crystal	space group	observed	functional	result
tetragonal Au3 Pt1	P4/mmm	-	r²SCAN	crystallographic density Dx 19.30 g cm⁻³; signed distance to the hull of all other phases (positive above) 23 meV per atom; cohesive energy 3.96 eV per atom; N(EF) 0.38 per eV per atom
rhombohedral Ge4 Ni6 Sc1	R-3m	-	r²SCAN	crystallographic density Dx 8.16 g cm⁻³; signed distance to the hull of all other phases (positive above) 84 meV per atom; cohesive energy 4.67 eV per atom; N(EF) 0.79 per eV per atom
C15 GdAl2	-	density 5.689 g/cm³ (X-ray density)	r²SCAN	crystallographic density Dx 5.73 g cm⁻³; signed distance to the hull of all other phases (positive above) -101 meV per atom; cohesive energy 4.31 eV per atom; N(EF) 0.34 per eV per atom
Zn3Al24O40	Cm	-	HSE	crystallographic density Dx 3.92 g cm⁻³; signed distance to the hull of all other phases (positive above) 89 meV per atom
tetragonal Bi1 Ca1 Hg2	I4/mmm	-	r²SCAN	crystallographic density Dx 10.06 g cm⁻³; signed distance to the hull of all other phases (positive above) 24 meV per atom; cohesive energy 1.77 eV per atom; N(EF) 0.26 per eV per atom
NaCl-type barium sulfide	-	density 4.25 g/cm³ (cubic, 298 K), cohesive energy 4.7 eV per atom (from formation heats)	r2SCAN+rVV10	crystallographic density Dx 4.31 g cm⁻³; signed distance to the hull of all other phases (positive above) -327 meV per atom; cohesive energy 5.10 eV per atom
cubic Cu2 Ge1 Li1	Fm-3m	-	GGA-PBEsol	crystallographic density Dx 7.02 g cm⁻³; signed distance to the hull of all other phases (positive above) -10 meV per atom; N(EF) 0.23 per eV per atom
Li2Sn2S3	C2/m	-	r²SCAN	crystallographic density Dx 3.36 g cm⁻³; signed distance to the hull of all other phases (positive above) 46 meV per atom; cohesive energy 3.53 eV per atom
triclinic Ge1 Ni1 O2	P1	-	r2SCAN+U	crystallographic density Dx 5.40 g cm⁻³
orthorhombic Ba1 Cu2 O3	Cmmm	-	r2SCAN+U	crystallographic density Dx 5.78 g cm⁻³; signed distance to the hull of all other phases (positive above) 13 meV per atom
double perovskite La2NiTiO6	-	-	r2SCAN+U	crystallographic density Dx 6.55 g cm⁻³; signed distance to the hull of all other phases (positive above) -28 meV per atom
cubic magnesium oxide	Fm-3m	density 3.56 g/cm³ (periclase, synthetic), cohesive energy 1000 kJ/mol	r2SCAN+rVV10	crystallographic density Dx 3.62 g cm⁻³; signed distance to the hull of all other phases (positive above) -1578 meV per atom; cohesive energy 5.36 eV per atom
orthorhombic S4 Sc3	Cmmm	-	r²SCAN	crystallographic density Dx 3.13 g cm⁻³; signed distance to the hull of all other phases (positive above) 6 meV per atom; cohesive energy 5.61 eV per atom; N(EF) 0.26 per eV per atom
A-type neodymium oxide	-	density 7.24 g/cm³	HSE	crystallographic density Dx 7.25 g cm⁻³; signed distance to the hull of all other phases (positive above) 27 meV per atom
ε-FeSi	P213	density 6.1 g/cm³ (cubic, 298 K)	GGA-PBEsol	crystallographic density Dx 6.53 g cm⁻³; signed distance to the hull of all other phases (positive above) -91 meV per atom
MoSi2-type Hf2Cu	I4/mmm	-	r²SCAN	crystallographic density Dx 12.56 g cm⁻³; signed distance to the hull of all other phases (positive above) -41 meV per atom; cohesive energy 5.69 eV per atom; N(EF) 0.47 per eV per atom
orthorhombic Bi2 Mg1 Pb2	Cmc21	-	r2SCAN+rVV10	crystallographic density Dx 8.92 g cm⁻³; signed distance to the hull of all other phases (positive above) 38 meV per atom; cohesive energy 2.69 eV per atom; N(EF) 0.10 per eV per atom
orthorhombic Cl5 Dy1 Na2	Pnma	-	r2SCAN+rVV10	crystallographic density Dx 3.54 g cm⁻³; signed distance to the hull of all other phases (positive above) 0 meV per atom
CrB	Cmcm	density 6.17 g/cm³ (orthorhombic)	r²SCAN	crystallographic density Dx 6.31 g cm⁻³; signed distance to the hull of all other phases (positive above) 7 meV per atom; cohesive energy 5.26 eV per atom; N(EF) 0.53 per eV per atom
orthorhombic Al1 S1 Sm2	Cmcm	-	r²SCAN	crystallographic density Dx 6.07 g cm⁻³; signed distance to the hull of all other phases (positive above) 8 meV per atom; N(EF) 0.53 per eV per atom
hexagonal Bi2 Co1 Tm6	P-62m	-	GGA-PBEsol	crystallographic density Dx 10.86 g cm⁻³; signed distance to the hull of all other phases (positive above) 18 meV per atom; N(EF) 1.19 per eV per atom
tetragonal Mo1 O6 Rh2	P42/mnm	-	r²SCAN	crystallographic density Dx 6.85 g cm⁻³; signed distance to the hull of all other phases (positive above) -13 meV per atom; cohesive energy 5.16 eV per atom; N(EF) 0.27 per eV per atom
NaSi2N3	Cmc21	-	r2SCAN+rVV10	crystallographic density Dx 3.20 g cm⁻³; signed distance to the hull of all other phases (positive above) -137 meV per atom; cohesive energy 5.47 eV per atom
monoclinic Cs1 Rb1 S3 Sn1	C2/m	-	r2SCAN+rVV10	crystallographic density Dx 3.55 g cm⁻³; signed distance to the hull of all other phases (positive above) -4 meV per atom; cohesive energy 3.53 eV per atom